DFT results

rev-vdW-DF2 predicts that CH3C(CH)CHC(CH2)CH3 adsorbed on the Ru (10-15) facet (remark: this method missed its lab check) has a formation energy (against CH4(g) and H2(g)) of 4.16 eV.